Relaxed structures from a DFT study of an As vacancy near the interface of Al2O3 on As-terminated GaAs(001)

They can include metastable forms and reference structures, such as a clean host or a free molecule. Learned potentials proposed many of the starting structures, and made any amorphous part.

A periodic cell (Al112As111Ga96H8O156, charge +3), relaxed in HSE06:
483
Lattice="11.3358 11.3358 0 -11.3358 11.3358 0 -0.0883 -0.3394 31.3893" pbc="T T T"
As -1.704 3.483 0.027
As -1.704 14.816 0.025
As 1.115 17.86 0.25
As 1.112 6.531 0.251
As -3.794 7.342 0.3
As -7.723 14.871 0.263
As 3.613 14.87 0.265
As -3.795 18.677 0.302
As -10.469 11.757 0.369
As 0.866 11.757 0.371
H 0.042 5.478 0.505
As -1.012 10.043 0.548
H 0.046 16.808 0.51
As -1.011 21.379 0.545
As -6.474 10.168 0.728
As 4.86 10.173 0.73
As -4.771 11.94 0.904
As 6.563 11.946 0.904
Ga -2.754 5.306 1.366
Ga -2.755 16.639 1.36
Ga -0.164 2.544 1.603
Ga -0.165 13.88 1.606
Ga 2.703 5.296 1.673
Ga -5.959 14.028 1.722
Ga 5.377 14.035 1.73
Ga 2.709 16.633 1.678
Ga 0.038 8.087 1.783
Ga 0.044 19.423 1.775
Ga -5.438 8.195 1.861
Ga 5.897 8.198 1.858
Ga -8.577 11.038 1.855
Ga 2.756 11.041 1.86
Ga -2.76 10.962 2.06
Ga 8.575 10.967 2.052
As 4.231 6.765 3.028
As -4.262 15.326 2.97
As 7.07 15.337 2.976
As 4.238 18.096 3.033
As 1.322 3.876 3.139
As -1.497 6.703 3.099
As 1.326 15.208 3.141
As -1.489 18.034 3.092
As 1.44 9.507 3.23
As 1.445 20.838 3.224
As -7.211 12.52 3.261
As -1.397 12.52 3.279
As 4.12 12.525 3.264
As 9.936 12.522 3.275
As -4.189 9.556 3.435
As 7.144 9.564 3.43
Ga -0.075 5.312 4.532
Ga -2.932 13.93 4.544
Ga 8.409 13.942 4.541
Ga -5.697 16.671 4.45
Ga -0.064 16.652 4.532
Ga 5.652 16.685 4.478
Ga 2.866 8.095 4.592
Ga 0.001 10.991 4.611
Ga -5.737 11.052 4.627
Ga 5.602 11.065 4.626
Ga 2.876 19.433 4.592
Ga 0.009 22.331 4.592
Ga -2.782 8.063 4.698
Ga -8.63 13.89 4.656
Ga 2.711 13.899 4.671
Ga -2.77 19.41 4.671
As -1.487 3.949 6.014
As -4.305 6.703 6.028
As 1.378 6.717 5.973
As -7.117 9.579 6.022
As -1.398 9.571 6.044
As 4.207 9.594 6.017
As -4.278 12.462 5.999
As 7.037 12.497 5.995
As -7.111 15.304 5.974
As -1.48 15.277 6.01
As 4.223 15.311 5.984
As -4.305 18.04 5.99
As 1.405 18.033 5.975
As -1.394 20.909 6.031
As -9.965 12.407 6.062
As 1.37 12.412 6.071
Ga -0.073 2.501 7.416
Ga 2.768 5.322 7.399
Ga 0.008 8.146 7.429
Ga -5.687 8.174 7.425
Ga 5.656 8.17 7.366
Ga -8.529 10.992 7.447
Ga -2.861 11.007 7.412
Ga 8.496 11.062 7.358
Ga -5.731 13.843 7.379
Ga -0.072 13.839 7.436
Ga 5.624 13.898 7.417
Ga -2.894 16.673 7.409
Ga 2.817 16.682 7.446
Ga 0.054 19.5 7.39
Ga -2.884 5.329 7.46
Ga 2.805 11.002 7.466
As 1.37 3.905 8.845
As -1.443 6.762 8.84
As 4.179 6.824 8.82
As -4.268 9.589 8.844
As 7.02 9.648 8.797
As -7.099 12.429 8.844
As 4.229 12.459 8.843
As -4.253 15.217 8.847
As 1.375 15.248 8.848
As -1.41 18.059 8.814
As 1.39 9.569 8.868
As -1.462 12.419 8.87
As 9.871 12.427 8.868
As 7.037 15.262 8.878
As 4.226 18.112 8.862
As 1.403 20.896 8.871
Ga -6.019 16.389 9.944
Ga -2.557 19.833 9.943
Ga -8.564 13.797 10.25
Ga -0.023 22.326 10.248
Ga -0.063 5.321 10.253
Ga -2.854 8.167 10.269
Ga 2.75 8.16 10.32
Ga -5.675 11.015 10.26
Ga -0.053 10.965 10.274
Ga 5.68 11.11 10.276
Ga -2.891 13.781 10.32
Ga 2.81 13.858 10.282
Ga 8.463 13.86 10.284
Ga 0.006 16.681 10.29
Ga 5.648 16.712 10.282
Ga 2.829 19.513 10.3
As 4.2 9.675 11.621
As 1.379 12.398 11.644
As -1.502 3.97 11.704
As 1.349 6.718 11.7
As -4.249 6.758 11.712
As -7.095 9.623 11.684
As -1.474 9.573 11.719
As -9.956 12.379 11.68
As -4.25 12.372 11.748
As 7.085 12.457 11.746
As -7.134 15.249 11.718
As -1.49 15.289 11.677
As 4.23 15.303 11.685
As 1.419 18.058 11.709
As -1.461 20.926 11.765
Ga -0.094 2.476 13.002
Ga -0.071 13.783 13.028
Ga 2.755 5.331 13.128
Ga -0.096 8.107 13.113
Ga -5.64 8.234 13.069
Ga -8.5 11.015 13.13
Ga 2.795 11.07 13.146
Ga -5.631 13.863 13.085
Ga 5.681 13.949 13.109
Ga -0.035 19.416 13.097
Ga -2.895 5.359 13.235
Ga -2.836 10.963 13.231
Ga 8.48 11.058 13.206
Ga 2.827 16.66 13.173
Ga 5.38 8.593 13.382
Ga -2.573 16.345 13.588
As 1.358 3.79 14.426
As 1.387 9.508 14.44
As 1.371 15.121 14.431
As -7.027 6.83 14.492
As 4.313 6.772 14.471
As -1.37 12.413 14.547
As -7.089 12.539 14.48
As 9.958 12.453 14.549
As 4.252 12.556 14.473
As 1.374 20.852 14.455
As -4.302 9.548 14.627
As -1.444 6.757 14.665
As 7.093 9.614 14.68
As -4.327 15.167 14.734
As 7.042 15.257 14.679
As -1.386 18.11 14.721
Ga -0.125 5.064 15.891
Ga 2.838 8.199 15.899
Ga 0.126 10.96 15.931
Ga -5.677 11.148 15.904
Ga 5.652 11.22 15.946
Ga 2.85 19.54 15.895
Ga 0.109 22.322 15.915
Ga -8.546 13.848 15.983
Ga 2.797 13.846 16.002
Ga -0.05 16.366 15.959
Ga 5.507 16.678 16.036
Ga -2.763 13.697 16.148
Ga 8.533 13.805 16.086
Ga -5.809 16.68 16.074
Ga -2.801 8.243 16.154
Ga -2.788 19.564 16.219
As 1.938 6.093 16.955
As 1.963 17.43 16.998
As -7.646 10.227 17.148
As -1.781 10.193 17.158
As 3.706 10.22 17.154
As 9.544 10.207 17.16
As 3.682 4.39 17.413
As 1.885 11.94 17.394
As -9.466 11.955 17.384
As 3.698 15.712 17.431
As -1.181 3.6 17.493
As -4.265 6.683 17.522
As -1.186 14.919 17.521
As -4.261 18.014 17.542
As -4.313 12.357 17.562
As 7.04 12.428 17.56
H -5.384 13.468 17.714
H 5.953 13.521 17.719
H 1.531 6.431 18.364
H 1.49 17.71 18.4
Al -2.617 5.2 18.6
Al -2.616 16.522 18.617
Al -1.313 9.845 19.435
Al -1.318 21.184 19.441
Al -7.106 10.253 19.512
Al 4.234 10.252 19.52
O -1.591 6.103 19.705
Al -4.951 7.385 19.74
O -1.589 17.436 19.708
Al 6.38 7.385 19.76
O -0.452 8.331 19.949
O -0.455 19.668 19.943
O -6.292 8.713 19.998
O 5.046 8.708 20.006
O -3.133 4.315 20.143
O -2.947 10.124 20.123
O 8.381 10.122 20.122
O -6.026 11.613 20.098
O 5.315 11.612 20.1
O 2.215 7.464 20.241
O -8.78 10.296 20.165
O 2.561 10.29 20.171
O -3.142 15.656 20.156
O 2.218 18.804 20.244
Al -4.073 11.448 20.339
O -8.611 13.304 20.272
O 2.726 13.302 20.274
Al 1.172 9.06 20.404
O 0.06 10.646 20.421
Al 7.26 11.45 20.351
O -5.859 14.572 20.428
O 5.48 14.573 20.428
Al 1.173 20.396 20.402
O 0.056 21.983 20.419
O -6.217 6.247 20.459
O 5.116 6.245 20.461
Al -9.86 11.891 20.451
Al 1.478 11.89 20.451
O 0.259 1.948 20.62
O 0.359 4.617 20.631
O -3.085 12.925 20.57
O 8.253 12.922 20.574
Al -6.895 13.118 20.593
Al 4.443 13.121 20.591
O 0.26 13.284 20.62
O 0.361 15.953 20.636
Al -7.408 7.539 20.712
Al 3.922 7.537 20.714
O 2.845 4.664 20.818
Al 1.549 5.888 20.827
O -3.597 7.736 20.799
O 7.743 7.734 20.802
Al -4.089 14.394 20.827
Al 7.251 14.397 20.821
O 2.847 15.998 20.821
Al 1.555 17.223 20.824
Al -1.445 4.751 20.939
Al -1.747 7.414 20.926
Al -1.44 16.086 20.949
Al -1.742 18.749 20.929
Al 1.532 3.25 20.96
Al 1.536 14.585 20.962
Al 4.596 16.021 21.149
Al 4.592 4.682 21.153
Al -1.351 1.653 21.304
Al -1.351 12.986 21.301
Al -3.468 9.218 21.88
Al 7.869 9.218 21.886
O -1.645 3.261 22.072
O -1.733 8.894 22.146
O -4.126 10.905 22.137
O 7.212 10.903 22.143
O -1.646 14.595 22.073
O -1.73 20.232 22.143
O -1.597 6.05 22.182
O 1.052 9.035 22.175
O -1.594 17.387 22.185
O 1.052 20.373 22.172
O -9.555 11.943 22.299
O 1.783 11.943 22.3
O -7.575 7.714 22.443
O 3.758 7.714 22.444
Al -0.408 10.111 22.402
O -6.936 13.029 22.357
O 4.402 13.03 22.355
Al -0.405 21.449 22.402
O 1.327 6.355 22.532
O -1.192 11.727 22.504
O 10.146 11.728 22.505
O 1.328 17.692 22.53
O -4.325 14.234 22.597
O 7.013 14.236 22.594
O 1.48 3.431 22.898
O -7.181 10.237 22.922
O 4.157 10.239 22.922
O 1.48 14.767 22.9
O -6.483 15.853 22.863
O 4.856 15.852 22.861
Al 2.068 7.904 23.03
Al -7.92 11.716 23.038
Al 3.418 11.718 23.038
Al 2.071 19.241 23.027
O -4.659 8.512 23.171
O 6.675 8.509 23.17
Al -6.399 8.804 23.274
Al 4.935 8.804 23.275
Al -2.768 3.055 23.425
Al 5.452 13.945 23.448
Al -2.768 14.389 23.427
Al -5.883 13.937 23.453
Al 1.35 1.787 23.583
Al 1.35 13.123 23.585
Al 1.31 5.044 23.723
Al 1.312 16.381 23.721
Al -3.815 11.553 23.767
Al 7.521 11.556 23.772
Al -1.801 5.926 23.909
Al -1.8 17.263 23.913
O -0.127 10.324 24.197
O -2.692 12.876 24.237
O 8.645 12.878 24.237
O -0.125 21.661 24.197
O -2.849 4.504 24.367
O -5.318 12.267 24.365
O 6.017 12.269 24.365
O -2.849 15.84 24.367
O -2.581 7.387 24.46
Al -1.284 11.737 24.546
Al 10.053 11.738 24.546
O -8.59 12.459 24.504
O 2.747 12.46 24.504
O -2.58 18.725 24.459
O -0.029 1.792 24.618
Al 4.606 5.047 24.598
O 2.765 5.593 24.593
O -2.672 10.407 24.567
O 8.665 10.407 24.568
O -0.03 13.126 24.619
Al 4.607 16.384 24.596
O 2.767 16.93 24.592
O -0.239 5.353 24.656
O 2.063 8.484 24.678
O -0.237 16.69 24.658
O 2.064 19.821 24.675
Al -4.596 7.661 24.824
Al 6.739 7.661 24.825
O -6.407 8.241 24.942
O 4.928 8.241 24.943
O -5.051 5.931 25.022
O -6.371 14.65 24.955
O 4.965 14.651 24.953
O -5.052 17.267 25.023
Al -2.216 8.88 25.345
Al -2.215 20.216 25.346
Al 0.782 9.516 25.41
Al 0.784 20.851 25.409
Al -3.84 4.889 25.835
Al -7.85 9 25.811
Al 3.485 9.001 25.812
Al -3.84 16.224 25.835
O -7.087 10.595 25.938
O 4.248 10.595 25.939
Al -5.726 11.698 25.996
Al 5.608 11.699 25.996
Al -8.477 11.873 26.19
Al 2.859 11.874 26.19
O -3.76 8.511 26.265
O 7.576 8.511 26.265
O -0.605 8.745 26.294
O -0.603 20.08 26.294
Al -0.012 1.976 26.398
Al 2.741 6.026 26.38
O -9.415 10.336 26.404
O 1.919 10.338 26.404
Al -0.013 13.311 26.399
Al 2.742 17.361 26.378
O 4.155 5.031 26.484
Al -0.512 5.112 26.491
O -1.027 11.844 26.508
O 10.31 11.845 26.508
Al -0.511 16.448 26.493
O 4.155 16.367 26.484
O -2.345 5.607 26.601
O -2.346 16.944 26.6
Al -6.597 14.716 26.727
Al 4.739 14.717 26.726
O 1.712 1.86 26.822
O -6.875 12.845 26.835
O 4.46 12.847 26.835
O 1.712 13.197 26.821
O -4.349 11.388 26.921
O 6.986 11.387 26.919
O -0.711 3.457 26.975
O 1.144 5.604 26.954
O 3.172 7.676 26.966
O -0.713 14.793 26.974
O -4.777 15.168 26.962
O 6.558 15.168 26.962
O 1.146 16.939 26.954
O 3.172 19.012 26.964
Al -3.619 8.393 27.989
Al 7.718 8.395 27.989
Al -0.218 8.678 28.11
Al -0.217 20.014 28.109
Al -1.003 11.644 28.276
Al 10.334 11.645 28.276
Al -2.502 5.642 28.377
O -7.56 14.484 28.418
O 3.774 14.483 28.419
Al -2.502 16.979 28.376
O -3.907 6.729 28.49
O -3.906 18.067 28.491
Al 1.729 2.352 28.563
O -0.781 5.506 28.641
O -1.927 8.598 28.62
Al -4.391 11.465 28.632
Al 6.944 11.465 28.631
Al 1.73 13.689 28.562
O -0.78 16.843 28.636
O -1.925 19.935 28.619
O -0.123 1.763 28.727
O 1.043 7.614 28.677
O 0.195 10.333 28.67
Al -6.882 12.728 28.734
Al 4.454 12.728 28.734
O -0.124 13.098 28.724
Al -4.521 14.904 28.731
Al 6.814 14.903 28.73
O 1.045 18.949 28.678
O 0.196 21.67 28.669
Al 2.96 7.706 28.756
Al 2.962 19.041 28.755
O -2.854 4.017 28.88
Al 1.054 5.732 28.878
O -2.854 15.355 28.881
Al 1.055 17.068 28.878
Al -0.779 3.533 29.042
O -6.189 11.093 28.99
O 5.146 11.092 28.99
O -5.094 13.26 28.984
O 6.241 13.259 28.983
Al -0.778 14.868 29.039
O 1.074 3.891 29.135
O 2.914 5.896 29.064
O -2.533 11.344 29.109
O 8.804 11.346 29.106
O -8.664 12.226 29.068
O 2.671 12.225 29.068
O 1.073 15.227 29.134
O 2.915 17.231 29.065
O -4.226 9.529 29.215
O 7.113 9.531 29.215
O -6.494 7.788 29.29
O 4.84 7.789 29.292
O -8.391 9.425 29.375
O 2.942 9.426 29.377
O -5.668 16.194 29.403
O 5.668 16.192 29.404
Al -9.578 10.745 29.541
Al 1.756 10.746 29.542
Al 3.909 4.49 29.616
Al 3.909 15.825 29.617
Al -5.228 6.569 29.731
Al 6.107 6.571 29.732
Al -6.575 9.543 29.726
Al 4.756 9.544 29.728
Al -2.54 9.724 29.948
Al 8.799 9.728 29.946
H -4.483 11.779 30.841
H 6.846 11.788 30.841

A periodic cell (Al112As111Ga96H8O156, charge +2, net moment 1 μB), relaxed in HSE06:
483
Lattice="11.3358 11.3358 0 -11.3358 11.3358 0 -0.0883 -0.3394 31.3893" pbc="T T T"
As -1.706 3.483 0.031
As -1.706 14.815 0.03
As 1.111 6.529 0.254
As -3.801 7.339 0.309
As -7.722 14.873 0.264
As 3.614 14.875 0.267
As 1.115 17.862 0.254
As -3.798 18.674 0.305
As -10.471 11.755 0.375
As 0.864 11.756 0.376
H 0.04 5.478 0.506
H 0.044 16.81 0.507
As -1.014 21.376 0.549
As -1.014 10.042 0.552
As -6.477 10.166 0.734
As 4.858 10.169 0.733
As -4.774 11.938 0.908
As 6.561 11.942 0.908
Ga -2.757 5.304 1.377
Ga -2.757 16.637 1.37
Ga -0.169 2.544 1.614
Ga -0.169 13.881 1.616
Ga 2.703 5.295 1.68
Ga -5.961 14.028 1.731
Ga 5.375 14.034 1.736
Ga 2.707 16.633 1.686
Ga 0.037 8.084 1.789
Ga 0.041 19.42 1.785
Ga -5.444 8.194 1.873
Ga 5.895 8.194 1.865
Ga -8.58 11.036 1.866
Ga 2.754 11.039 1.868
Ga -2.763 10.96 2.067
Ga 8.573 10.963 2.061
As 4.23 6.762 3.036
As -4.265 15.325 2.98
As 7.067 15.333 2.985
As 4.231 18.096 3.047
As 1.322 3.874 3.146
As -1.498 6.7 3.107
As 1.323 15.21 3.149
As -1.492 18.032 3.101
As 1.438 9.505 3.236
As 1.441 20.836 3.234
As -7.213 12.52 3.269
As -1.401 12.519 3.287
As 4.119 12.524 3.27
As 9.933 12.518 3.284
As -4.192 9.557 3.445
As 7.141 9.56 3.438
Ga -0.073 5.311 4.546
Ga -5.695 16.673 4.467
Ga -0.067 16.652 4.547
Ga 5.649 16.683 4.49
Ga 2.865 8.094 4.603
Ga -0.001 10.99 4.62
Ga -5.738 11.055 4.643
Ga 5.6 11.063 4.638
Ga -2.935 13.929 4.559
Ga 8.405 13.936 4.556
Ga 2.865 19.43 4.612
Ga 0.004 22.327 4.609
Ga -2.784 8.062 4.708
Ga -8.63 13.89 4.669
Ga 2.709 13.898 4.679
Ga -2.776 19.404 4.687
As -1.487 3.945 6.023
As -4.305 6.7 6.038
As 1.381 6.712 5.985
As -7.12 9.578 6.033
As 4.206 9.591 6.025
As -4.283 12.468 6.017
As 7.037 12.488 6.01
As -7.112 15.304 5.985
As -1.484 15.279 6.022
As 4.221 15.309 5.993
As -4.308 18.038 6.009
As 1.389 18.035 5.999
As -1.401 20.904 6.045
As -1.399 9.569 6.052
As -9.966 12.406 6.072
As 1.367 12.412 6.077
Ga -0.074 2.497 7.433
Ga 2.777 5.323 7.422
Ga 0.01 8.145 7.441
Ga -5.689 8.17 7.438
Ga 5.65 8.172 7.39
Ga -2.861 11.007 7.424
Ga 8.489 11.045 7.387
Ga -0.074 13.838 7.446
Ga -5.731 13.857 7.407
Ga 5.62 13.892 7.43
Ga -2.893 16.671 7.437
Ga 0.025 19.494 7.428
Ga -2.883 5.324 7.474
Ga -8.532 10.99 7.463
Ga 2.801 11.001 7.476
Ga 2.811 16.678 7.458
As 4.179 6.822 8.834
As 7.015 9.64 8.818
As 1.371 3.903 8.856
As -1.44 6.757 8.851
As -4.268 9.586 8.853
As 1.389 9.566 8.876
As -7.101 12.43 8.857
As -1.463 12.419 8.88
As 9.869 12.421 8.879
As 4.225 12.456 8.852
As -4.265 15.234 8.874
As 1.369 15.247 8.86
As 7.038 15.254 8.888
As -1.446 18.07 8.856
As 4.224 18.107 8.871
As 1.398 20.892 8.883
Ga -5.948 16.482 10.045
Ga -2.686 19.744 10.079
Ga -0.054 5.323 10.271
Ga -2.852 8.162 10.279
Ga 2.774 8.183 10.334
Ga -5.674 11.015 10.271
Ga -0.048 10.966 10.284
Ga 5.649 11.079 10.29
Ga -8.554 13.809 10.267
Ga -2.891 13.792 10.325
Ga 2.803 13.849 10.291
Ga 8.455 13.844 10.303
Ga -0.013 16.676 10.295
Ga 5.647 16.703 10.291
Ga 2.823 19.506 10.312
Ga -0.033 22.315 10.263
As -1.501 3.963 11.709
As -4.248 6.75 11.721
As 1.372 6.713 11.707
As -7.096 9.619 11.69
As -1.47 9.567 11.725
As 4.248 9.62 11.665
As -9.955 12.378 11.683
As 1.395 12.378 11.661
As -7.128 15.259 11.729
As -1.494 15.287 11.691
As 4.232 15.29 11.693
As 1.41 18.051 11.716
As -4.25 12.376 11.755
As 7.085 12.426 11.751
As -1.464 20.923 11.772
Ga -0.092 2.472 13.011
Ga 5.716 8.254 13.049
Ga -0.069 13.775 13.03
Ga -0.084 8.094 13.11
Ga -5.642 8.228 13.073
Ga -8.502 11.014 13.136
Ga 2.838 11.023 13.144
Ga -5.634 13.869 13.094
Ga 5.688 13.926 13.108
Ga -0.045 19.415 13.104
Ga -2.892 5.347 13.244
Ga 2.784 5.339 13.163
Ga -2.836 10.962 13.231
Ga 8.478 11.024 13.235
Ga 2.824 16.651 13.172
Ga -2.647 16.418 13.526
As 1.362 3.785 14.432
As 4.348 6.8 14.443
As 1.392 9.499 14.439
As 1.374 15.11 14.435
As -7.089 12.535 14.486
As 4.263 12.534 14.477
As 4.305 18.157 14.495
As 1.375 20.846 14.459
As -4.301 9.544 14.629
As 7.062 9.545 14.617
As -1.369 12.41 14.552
As 9.958 12.447 14.553
As -1.437 6.746 14.668
As -4.327 15.176 14.731
As 7.043 15.239 14.685
As -1.393 18.104 14.718
Ga -0.115 5.056 15.901
Ga 2.871 8.189 15.861
Ga 0.131 10.952 15.926
Ga -5.678 11.141 15.907
Ga 5.661 11.153 15.909
Ga -0.062 16.359 15.947
Ga 2.845 19.529 15.898
Ga 0.108 22.319 15.918
Ga -8.545 13.847 15.994
Ga 2.806 13.83 15.998
Ga -5.837 16.68 16.047
Ga 5.505 16.664 16.031
Ga -2.797 8.235 16.148
Ga -2.765 13.71 16.138
Ga 8.535 13.785 16.099
Ga -2.811 19.582 16.176
As 1.95 6.094 16.948
As 1.959 17.415 16.998
As -7.648 10.219 17.149
As 3.705 10.203 17.145
As -1.78 10.187 17.153
As 9.548 10.195 17.158
As 3.686 4.384 17.422
As -9.467 11.947 17.393
As 1.888 11.928 17.394
As 3.7 15.7 17.43
As -1.187 3.597 17.504
As -4.269 6.68 17.518
As 7.042 12.373 17.549
As -1.191 14.921 17.523
As -4.27 18.016 17.524
As -4.308 12.354 17.561
H -5.385 13.457 17.726
H 5.941 13.453 17.717
H 1.538 6.437 18.357
H 1.488 17.684 18.405
Al -2.621 5.202 18.597
Al -2.625 16.533 18.605
Al -1.309 9.843 19.427
Al -1.311 21.179 19.431
Al -7.105 10.252 19.507
Al 4.233 10.25 19.505
O -1.593 6.106 19.703
Al -4.948 7.384 19.735
Al 6.384 7.384 19.744
O -1.594 17.44 19.703
O -0.449 19.666 19.948
O -0.448 8.331 19.95
O -6.288 8.714 20
O 5.049 8.711 20.003
O -3.139 4.323 20.148
O -2.941 10.125 20.122
O 8.391 10.123 20.121
O -6.029 11.613 20.096
O 5.308 11.612 20.093
O 2.219 7.467 20.242
O -8.776 10.296 20.17
O 2.564 10.291 20.17
O -3.144 15.661 20.152
O 2.222 18.807 20.244
Al -4.071 11.452 20.319
Al 7.264 11.454 20.315
O -8.611 13.308 20.271
O 2.726 13.307 20.271
Al 1.176 9.062 20.401
O 0.06 10.646 20.419
Al -9.859 11.893 20.437
Al 1.479 11.892 20.437
O -5.859 14.573 20.426
O 5.479 14.572 20.426
Al 1.177 20.398 20.401
O 0.058 21.982 20.42
O -6.216 6.247 20.459
O 5.118 6.246 20.459
O 0.259 1.95 20.616
O 0.359 4.62 20.631
O -3.083 12.928 20.567
O 8.255 12.927 20.566
Al -6.895 13.119 20.587
Al 4.442 13.119 20.584
O 0.26 13.286 20.615
O 0.36 15.956 20.632
Al -7.404 7.541 20.71
Al 3.928 7.539 20.71
O 2.844 4.666 20.818
Al 1.55 5.891 20.82
O -3.596 7.739 20.797
O 7.741 7.737 20.797
Al -4.088 14.397 20.821
Al 7.25 14.398 20.817
O 2.845 16.001 20.819
Al 1.553 17.227 20.817
Al -1.446 4.753 20.934
Al -1.746 7.416 20.923
Al -1.444 16.088 20.937
Al -1.745 18.752 20.924
Al 1.532 3.252 20.955
Al 1.534 14.588 20.955
Al 4.592 4.684 21.147
Al 4.595 16.021 21.144
Al -1.352 1.654 21.296
Al -1.351 12.989 21.295
Al -3.466 9.225 21.872
Al 7.869 9.227 21.87
O -1.645 3.262 22.068
O -1.732 8.896 22.146
O -4.127 10.91 22.128
O 7.208 10.91 22.127
O -1.646 14.597 22.068
O -1.732 20.233 22.143
O -1.596 6.051 22.18
O 1.055 9.039 22.173
O -1.596 17.387 22.18
O 1.054 20.375 22.173
O -9.556 11.946 22.294
O 1.781 11.945 22.293
O -7.572 7.716 22.442
O 3.762 7.715 22.442
Al -0.406 10.114 22.393
O -6.935 13.029 22.354
O 4.402 13.029 22.351
Al -0.406 21.451 22.394
O 1.329 6.358 22.528
O -1.19 11.731 22.502
O 10.146 11.732 22.502
O 1.33 17.694 22.526
O -4.325 14.237 22.593
O 7.012 14.238 22.591
O 1.478 3.433 22.896
O -7.187 10.238 22.936
O 4.148 10.237 22.939
O 1.479 14.768 22.896
O -6.484 15.852 22.86
O 4.853 15.851 22.858
Al 2.072 7.907 23.025
Al -7.924 11.719 23.033
Al 3.414 11.72 23.032
Al 2.073 19.242 23.023
O -4.657 8.517 23.17
O 6.679 8.516 23.168
Al -6.397 8.806 23.273
Al 4.938 8.805 23.272
Al -2.768 3.057 23.42
Al -5.884 13.941 23.447
Al 5.451 13.945 23.443
Al -2.768 14.392 23.421
Al 1.347 1.788 23.578
Al 1.348 13.124 23.577
Al 1.311 5.046 23.717
Al 1.312 16.382 23.715
Al -3.816 11.556 23.758
Al 7.519 11.558 23.756
Al -1.8 5.928 23.905
Al -1.799 17.264 23.906
O -0.129 10.324 24.193
O -2.693 12.879 24.232
O 8.643 12.879 24.231
O -0.13 21.66 24.193
O -2.848 4.505 24.365
O -5.317 12.268 24.363
O 6.018 12.268 24.362
O -2.847 15.841 24.365
O -2.58 7.388 24.459
Al -1.284 11.739 24.539
Al 10.05 11.739 24.538
O -8.592 12.462 24.501
O 2.745 12.463 24.5
O -2.58 18.724 24.459
O -0.03 1.792 24.616
Al 4.606 5.048 24.594
O 2.765 5.593 24.591
O -2.673 10.41 24.564
O 8.662 10.411 24.562
O -0.03 13.127 24.616
Al 4.606 16.384 24.593
O 2.765 16.929 24.59
O -0.238 5.356 24.654
O 2.063 8.482 24.675
O -0.237 16.691 24.653
O 2.063 19.818 24.673
Al -4.594 7.663 24.822
Al 6.742 7.663 24.821
O -6.406 8.242 24.941
O 4.93 8.241 24.94
O -5.051 5.932 25.02
O -6.37 14.651 24.953
O 4.968 14.652 24.951
O -5.05 17.268 25.02
Al -2.215 8.883 25.34
Al -2.215 20.22 25.339
Al 0.783 9.516 25.403
Al 0.782 20.852 25.402
Al -3.839 4.89 25.832
Al -7.85 9.002 25.807
Al 3.486 9.002 25.807
Al -3.839 16.225 25.833
O -7.088 10.596 25.942
O 4.249 10.596 25.943
Al -5.726 11.7 25.994
Al 5.61 11.7 25.993
Al -8.478 11.875 26.186
Al 2.859 11.875 26.185
O -3.757 8.513 26.264
O 7.578 8.513 26.263
O -0.604 8.747 26.292
O -0.604 20.083 26.291
Al -0.014 1.976 26.395
Al 2.74 6.027 26.377
O -9.417 10.338 26.397
O 1.919 10.339 26.397
Al -0.012 13.312 26.395
Al 2.74 17.362 26.376
O 4.154 5.032 26.482
Al -0.512 5.112 26.488
O -1.027 11.847 26.508
O 10.307 11.847 26.507
Al -0.511 16.447 26.488
O 4.154 16.367 26.481
O -2.345 5.608 26.601
O -2.344 16.943 26.601
Al -6.596 14.718 26.726
Al 4.741 14.718 26.725
O 1.71 1.86 26.822
O -6.876 12.847 26.833
O 4.461 12.848 26.833
O 1.712 13.196 26.821
O -4.351 11.389 26.922
O 6.985 11.39 26.922
O -0.711 3.458 26.972
O 1.143 5.607 26.954
O 3.172 7.678 26.963
O -0.71 14.793 26.973
O -4.777 15.17 26.962
O 6.559 15.171 26.962
O 1.143 16.942 26.953
O 3.171 19.013 26.963
Al -3.616 8.396 27.988
Al 7.719 8.396 27.988
Al -0.216 8.682 28.107
Al -0.216 20.018 28.106
Al -1.002 11.647 28.276
Al 10.332 11.647 28.275
Al -2.501 5.644 28.377
O -7.558 14.486 28.417
O 3.775 14.485 28.418
Al -2.501 16.979 28.377
O -3.904 6.733 28.494
O -3.905 18.069 28.492
Al 1.725 2.352 28.563
O -0.781 5.507 28.643
O -1.924 8.601 28.619
Al -4.392 11.466 28.634
Al 6.943 11.465 28.634
Al 1.73 13.689 28.562
O -0.781 16.842 28.643
O -1.925 19.937 28.618
O -0.125 1.765 28.726
O 1.044 7.616 28.676
O 0.197 10.337 28.669
Al -6.883 12.73 28.734
Al 4.454 12.73 28.734
O -0.123 13.1 28.728
Al -4.522 14.905 28.731
Al 6.814 14.905 28.731
O 1.044 18.952 28.676
O 0.196 21.673 28.668
Al 2.961 7.707 28.755
Al 2.961 19.043 28.754
O -2.853 4.019 28.88
Al 1.054 5.734 28.879
O -2.855 15.356 28.881
Al 1.054 17.07 28.879
Al -0.78 3.535 29.046
O -6.191 11.094 28.994
O 5.146 11.094 28.993
O -5.095 13.261 28.983
O 6.241 13.262 28.983
Al -0.777 14.869 29.046
O 1.074 3.892 29.134
O 2.914 5.897 29.064
O -2.532 11.347 29.108
O 8.803 11.347 29.108
O -8.666 12.228 29.069
O 2.671 12.227 29.069
O 1.075 15.228 29.134
O 2.914 17.233 29.064
O -4.222 9.532 29.215
O 7.113 9.532 29.215
O -6.495 7.791 29.29
O 4.841 7.791 29.291
O -8.394 9.427 29.376
O 2.943 9.427 29.376
O -5.668 16.196 29.402
O 5.668 16.196 29.401
Al -9.581 10.748 29.547
Al 1.756 10.748 29.548
Al 3.909 4.491 29.618
Al 3.909 15.827 29.619
Al -5.228 6.573 29.735
Al 6.108 6.572 29.733
Al -6.581 9.546 29.732
Al 4.756 9.546 29.731
Al -2.536 9.728 29.949
Al 8.799 9.728 29.948
H -4.486 11.775 30.844
H 6.847 11.779 30.844
